Formula  Symmetry  Case  Functional  Computed band-gap energy [eV]
AgInTe₀.₇₅Se₁.₂₅  I4̄2d  random substitutional alloy  DFT-HSE06  0.9